Simulation summary

## KAgAmTe3 [Cmcm]
r2SCAN+rVV10 results
total magnetic moment per atom: 0.00 μB per atom

## BaGdAuSe3 [Cmcm]
r2SCAN+rVV10 results
total magnetic moment per atom: 0.00 μB per atom

## Au6PdCr [No. 123]
DFT-r2SCAN results
total magnetic moment per atom: 0.00 μB per atom

## CrFr2As2 [No. 72]
r2SCAN+rVV10 results
total magnetic moment per atom: 0.40 μB per atom

## CrNiIr [Imm2]
DFT-r2SCAN results
total magnetic moment per atom: 0.00 μB per atom

## Co2CaSiAs [No. 107]
DFT-r2SCAN results
total magnetic moment per atom: 0.00 μB per atom

## Sc12Co6Si [Im-3]
DFT-r2SCAN results
total magnetic moment per atom: 0.03 μB per atom

## V2O3 [Pbca]
r2SCAN+U results
total magnetic moment per atom: 0.00 μB per atom

## Fe11Si5 [No. 221]
DFT-r2SCAN results
total magnetic moment per atom: 0.99 μB per atom

## PaAgFrS3 [No. 63]
r2SCAN+rVV10 results
total magnetic moment per atom: 0.00 μB per atom

## Sn7Fe2La3 [No. 65]
DFT-r2SCAN results
total magnetic moment per atom: 0.00 μB per atom

## AmYO4 [No. 166]
DFT-r2SCAN results
total magnetic moment per atom: 0.67 μB per atom

## CrZrB [No. 129]
DFT-r2SCAN results
total magnetic moment per atom: 0.00 μB per atom

## Cu2La2Si [No. 12]
DFT-r2SCAN results
total magnetic moment per atom: 0.05 μB per atom

## YGd2N3 [No. 164]
DFT-r2SCAN results
total magnetic moment per atom: 2.33 μB per atom

## Zr2Ni3IrSi4 [P-4m2]
DFT-r2SCAN results
total magnetic moment per atom: 0.00 μB per atom

## FeMgY4 [No. 12]
DFT-r2SCAN results
total magnetic moment per atom: 0.00 μB per atom

## Sr10Pd [C2/m]
DFT-r2SCAN results
total magnetic moment per atom: 0.04 μB per atom

## Hg2RbFr3F9 [No. 164]
DFT-r2SCAN results
total magnetic moment per atom: 0.07 μB per atom

## Bi5SnCa8 [No. 82]
r2SCAN+rVV10 results
total magnetic moment per atom: 0.00 μB per atom

## C5H5CoN5O3 [P-1]
r2SCAN+rVV10 results
total magnetic moment per atom: 0.00 μB per atom

## Mn2AcTlO6 [No. 44]
r2SCAN+U results
total magnetic moment per atom: 0.76 μB per atom

## IrFeNb14 [No. 123]
DFT-r2SCAN results
total magnetic moment per atom: 0.05 μB per atom

## La3CoSb [Pnma]
r2SCAN+rVV10 results
total magnetic moment per atom: 0.00 μB per atom

## Hg2TcF5 [C2/m]
r2SCAN+rVV10 results
total magnetic moment per atom: 0.40 μB per atom

## La2MnIr3As4 [P-4m2]
DFT-r2SCAN results
total magnetic moment per atom: 0.00 μB per atom

## Ti4Mn3Ir [Pmmm]
DFT-r2SCAN results
total magnetic moment per atom: 0.19 μB per atom

## Mn3Cr2O8 [C2/m]
r2SCAN+U results
total magnetic moment per atom: 0.00 μB per atom

## NpNa2SbSe4 [No. 10]
r2SCAN+rVV10 results
total magnetic moment per atom: 0.00 μB per atom

## Al4Ir2NiCa [No. 166]
DFT-r2SCAN results
total magnetic moment per atom: 0.08 μB per atom

## Rh5FeMg2B2 [No. 127]
DFT-r2SCAN results
total magnetic moment per atom: 0.00 μB per atom

## NpRbF6 [No. 148]
r2SCAN+U results
total magnetic moment per atom: 0.25 μB per atom